DFT results

DFT (r2SCAN) gives Pd3Cu2In (space group Cmmm, No. 65) a 4d orbital population per Pd atom (occupied states) of 9.4, a mean energy of the filled palladium 4d states measured from the Fermi level of -3.01 eV, a 3d orbital population per Cu atom (occupied states) of 9.8, a mean energy of the filled copper 3d states measured from the Fermi level of -2.29 eV, a 5s orbital population per In atom (occupied states) of 1.1 and a mean energy of the filled indium 5s states measured from the Fermi level of -6.49 eV.
r²SCAN+rVV10 predicts that C3H5N13O2 (space group C2/c, No. 15) has a 2p orbital population per N atom (occupied states) of 3.0 and a centre of gravity of the occupied N 2p states with respect to the top of the valence band of -4.74 eV.
DFT (r2SCAN) gives VAgAl2 (space group P4/mmm, No. 123) a 3d orbital population per V atom (occupied states) of 4.0, a mean energy of the filled vanadium 3d states measured from the Fermi level of -1.89 eV, a 4d orbital population per Ag atom (occupied states) of 9.7, a mean energy of the filled silver 4d states measured from the Fermi level of -6.14 eV, a 3p orbital population per Al atom (occupied states) of 2.4 and a mean energy of the filled aluminum 3p states measured from the Fermi level of -3.97 eV.
r²SCAN+U predicts that Ca4Ti4O11 (space group P1, No. 1) has a 3d orbital population per Ti atom (occupied states) of 2.0, a centre of gravity of the occupied Ti 3d states with respect to the top of the valence band of -5.14 eV, a 2p orbital population per O atom (occupied states) of 5.1 and a centre of gravity of the occupied O 2p states with respect to the top of the valence band of -4.78 eV.
DFT (r2SCAN) predicts that BaLaAg10 (space group Pmmm) has a 5p orbital population per Ba atom (occupied states) of 6.0, a mean energy of the filled barium 5p states measured from the Fermi level of -14.11 eV, a 5d orbital population per La atom (occupied states) of 2.2, a mean energy of the filled lanthanum 5d states measured from the Fermi level of -2.21 eV, a 4f orbital population per La atom (occupied states) of 0.1 and a mean energy of the filled lanthanum 4f states measured from the Fermi level of -2.47 eV.
DFT (r2SCAN) predicts that B2 LuAu has a 5d orbital population per Lu atom (occupied states) of 2.2, a mean energy of the filled lutetium 5d states measured from the Fermi level of -2.99 eV, a 4f orbital population per Lu atom (occupied states) of 14, a mean energy of the filled lutetium 4f states measured from the Fermi level of -5.50 eV, a 5d orbital population per Au atom (occupied states) of 9.5 and a mean energy of the filled gold 5d states measured from the Fermi level of -5.21 eV.
r²SCAN+rVV10 gives Cs2VSeS2 (space group C2/m, No. 12) a 5p orbital population per Cs atom (occupied states) of 6.0, a centre of gravity of the occupied Cs 5p states with respect to the top of the valence band of -8.64 eV, a 3d orbital population per V atom (occupied states) of 3.8, a centre of gravity of the occupied V 3d states with respect to the top of the valence band of -2.49 eV, a 4p orbital population per Se atom (occupied states) of 4.9 and a centre of gravity of the occupied Se 4p states with respect to the top of the valence band of -2.07 eV.
DFT (r2SCAN) gives LiGaCr4Se8 (space group F-43m, No. 216) a 4s orbital population per Ga atom (occupied states) of 1.1, a centre of gravity of the occupied Ga 4s states with respect to the top of the valence band of -7.46 eV, a 4p orbital population per Ga atom (occupied states) of 1.6, a 3d orbital population per Cr atom (occupied states) of 4.7, a centre of gravity of the occupied Cr 3d states with respect to the top of the valence band of -2.00 eV and a 4p orbital population per Se atom (occupied states) of 4.6.
DFT (r2SCAN) predicts that Sc4Zr3TaN8 (space group R-3m, No. 166) has a 3d orbital population per Sc atom (occupied states) of 1.5, a mean energy of the filled scandium 3d states measured from the Fermi level of -4.11 eV, a 4d orbital population per Zr atom (occupied states) of 2.4, a mean energy of the filled zirconium 4d states measured from the Fermi level of -4.46 eV, a 5d orbital population per Ta atom (occupied states) of 3.1 and a mean energy of the filled tantalum 5d states measured from the Fermi level of -4.47 eV.
DFT (r2SCAN) predicts that CaRhAl11 (space group C2/m) has a 4d orbital population per Rh atom (occupied states) of 8.5, a mean energy of the filled rhodium 4d states measured from the Fermi level of -3.58 eV, a 3p orbital population per Al atom (occupied states) of 2.2 and a mean energy of the filled aluminum 3p states measured from the Fermi level of -4.30 eV.
r²SCAN+rVV10 gives Y2GeAt2 (space group R-3m, No. 166) a 6p orbital population per At atom (occupied states) of 5.2 and a centre of gravity of the occupied At 6p states with respect to the top of the valence band of -3.15 eV.
DFT (r2SCAN) gives Mg14CrSb (space group P-6m2, No. 187) a 3d orbital population per Cr atom (occupied states) of 5.2, a mean energy of the filled chromium 3d states measured from the Fermi level of -1.94 eV, a 5s orbital population per Sb atom (occupied states) of 1.9, a mean energy of the filled antimony 5s states measured from the Fermi level of -9.81 eV, a 5p orbital population per Sb atom (occupied states) of 4.7 and a mean energy of the filled antimony 5p states measured from the Fermi level of -3.46 eV.
r²SCAN+rVV10 predicts that Cd(NH3)2F2 (space group C2/m, No. 12) has a 4d orbital population per Cd atom (occupied states) of 10, a centre of gravity of the occupied Cd 4d states with respect to the top of the valence band of -5.71 eV, a 2p orbital population per N atom (occupied states) of 4.4, a centre of gravity of the occupied N 2p states with respect to the top of the valence band of -4.61 eV, a 1s orbital population per H atom (occupied states) of 0.4 and a centre of gravity of the occupied H 1s states with respect to the top of the valence band of -6.02 eV.
r²SCAN+rVV10 predicts that MgAl2Se2S2 (space group R-3m, No. 166) has a 3p orbital population per Al atom (occupied states) of 1.6, a 4p orbital population per Se atom (occupied states) of 4.6, a centre of gravity of the occupied Se 4p states with respect to the top of the valence band of -2.86 eV, a 3p orbital population per S atom (occupied states) of 5.1 and a centre of gravity of the occupied S 3p states with respect to the top of the valence band of -1.93 eV.
r²SCAN+rVV10 gives C2H9AsN4O4S (space group P-1, No. 2) a 3p orbital population per S atom (occupied states) of 4.4 and a centre of gravity of the occupied S 3p states with respect to the top of the valence band of -1.12 eV.
r²SCAN+rVV10 gives PaICl (space group C2/m) a 3p orbital population per Cl atom (occupied states) of 5.2 and a centre of gravity of the occupied Cl 3p states with respect to the top of the valence band of -5.44 eV.
DFT (r2SCAN) predicts that MoGa12Al6 (space group R-3, No. 148) has a 3p orbital population per Al atom (occupied states) of 2.0 and a mean energy of the filled aluminum 3p states measured from the Fermi level of -4.34 eV.
r²SCAN+U predicts that NaMo2O2(PO4)(P2O7) (space group P-1, No. 2) has a 4d orbital population per Mo atom (occupied states) of 3.5, a centre of gravity of the occupied Mo 4d states with respect to the top of the valence band of -4.40 eV, a 3p orbital population per P atom (occupied states) of 1.1, a centre of gravity of the occupied P 3p states with respect to the top of the valence band of -6.17 eV, a 2p orbital population per O atom (occupied states) of 4.9 and a centre of gravity of the occupied O 2p states with respect to the top of the valence band of -3.79 eV.
r²SCAN+rVV10 predicts that AgV4Te8 (space group F-43m) has a 5p orbital population per Te atom (occupied states) of 4.4 and a mean energy of the filled tellurium 5p states measured from the Fermi level of -2.78 eV.
DFT (r2SCAN) predicts that CoPtGe (space group P2_1/m, No. 11) has a 3d orbital population per Co atom (occupied states) of 7.8, a mean energy of the filled cobalt 3d states measured from the Fermi level of -2.28 eV, a 5d orbital population per Pt atom (occupied states) of 9.0, a mean energy of the filled platinum 5d states measured from the Fermi level of -3.83 eV, a 4s orbital population per Ge atom (occupied states) of 1.5 and a mean energy of the filled germanium 4s states measured from the Fermi level of -9.69 eV.
DFT (r2SCAN) gives La2FeIr3As4 (space group P-4m2, No. 115) a 5d orbital population per La atom (occupied states) of 2.2, a mean energy of the filled lanthanum 5d states measured from the Fermi level of -2.96 eV, a 4f orbital population per La atom (occupied states) of 0.2, a mean energy of the filled lanthanum 4f states measured from the Fermi level of -1.87 eV, a 3d orbital population per Fe atom (occupied states) of 6.7 and a mean energy of the filled iron 3d states measured from the Fermi level of -2.80 eV.
DFT (r2SCAN) gives barium tellurite (space group Pnma, No. 62) a 2p orbital population per O atom (occupied states) of 5.1 and a centre of gravity of the occupied O 2p states with respect to the top of the valence band of -2.10 eV.
r²SCAN+rVV10 gives EuInCl3 (space group Cmcm, No. 63) a 5d orbital population per Eu atom (occupied states) of 0.9, a centre of gravity of the occupied Eu 5d states with respect to the top of the valence band of -5.70 eV, a 4f orbital population per Eu atom (occupied states) of 7.0, a centre of gravity of the occupied Eu 4f states with respect to the top of the valence band of -0.12 eV, a 5s orbital population per In atom (occupied states) of 1.9 and a centre of gravity of the occupied In 5s states with respect to the top of the valence band of -4.61 eV.
DFT (r2SCAN) gives Ni7Sn (space group Fm-3m, No. 225) a 3d orbital population per Ni atom (occupied states) of 8.8, a mean energy of the filled nickel 3d states measured from the Fermi level of -2.10 eV, a 5s orbital population per Sn atom (occupied states) of 1.4, a mean energy of the filled tin 5s states measured from the Fermi level of -9.07 eV, a 5p orbital population per Sn atom (occupied states) of 3.1 and a mean energy of the filled tin 5p states measured from the Fermi level of -5.01 eV.
DFT (r2SCAN) predicts that Ni2SnSb (space group P-6m2, No. 187) has a 3d orbital population per Ni atom (occupied states) of 8.9, a mean energy of the filled nickel 3d states measured from the Fermi level of -2.16 eV, a 5s orbital population per Sn atom (occupied states) of 1.5, a mean energy of the filled tin 5s states measured from the Fermi level of -7.60 eV, a 5p orbital population per Sn atom (occupied states) of 2.7 and a mean energy of the filled tin 5p states measured from the Fermi level of -3.54 eV.
r²SCAN+rVV10 gives CaAc2TlN (space group P4/mmm, No. 123) a 6p orbital population per Tl atom (occupied states) of 2.4, a mean energy of the filled thallium 6p states measured from the Fermi level of -1.04 eV, a 2p orbital population per N atom (occupied states) of 4.1 and a mean energy of the filled nitrogen 2p states measured from the Fermi level of -2.78 eV.
DFT (r2SCAN) gives Pt5Zn4In (space group P4/mmm, No. 123) a 5p orbital population per In atom (occupied states) of 2.3 and a mean energy of the filled indium 5p states measured from the Fermi level of -5.08 eV.
DFT (r2SCAN) gives Ba4AgIn (space group P4/mmm, No. 123) a 5p orbital population per In atom (occupied states) of 2.9 and a mean energy of the filled indium 5p states measured from the Fermi level of -0.99 eV.
DFT (r2SCAN) predicts that NaPaTiO5 (space group C2/c) has a 2p orbital population per O atom (occupied states) of 4.7 and a centre of gravity of the occupied O 2p states with respect to the top of the valence band of -1.72 eV.
DFT (r2SCAN) gives La2Ag6Zn (space group P-3m1, No. 164) a 3d orbital population per Zn atom (occupied states) of 10 and a mean energy of the filled zinc 3d states measured from the Fermi level of -7.28 eV.
DFT (r2SCAN) predicts that Rh4Pt2Sn2B (space group I4/mmm, No. 139) has a 4d orbital population per Rh atom (occupied states) of 8.4, a mean energy of the filled rhodium 4d states measured from the Fermi level of -2.65 eV, a 5d orbital population per Pt atom (occupied states) of 8.9, a mean energy of the filled platinum 5d states measured from the Fermi level of -3.88 eV, a 5s orbital population per Sn atom (occupied states) of 1.4 and a mean energy of the filled tin 5s states measured from the Fermi level of -8.28 eV.
r²SCAN+rVV10 gives C8H6N6NiZn (space group C2/c, No. 15) a 2p orbital population per N atom (occupied states) of 3.7, a centre of gravity of the occupied N 2p states with respect to the top of the valence band of -3.67 eV, a 1s orbital population per H atom (occupied states) of 0.6 and a centre of gravity of the occupied H 1s states with respect to the top of the valence band of -5.37 eV.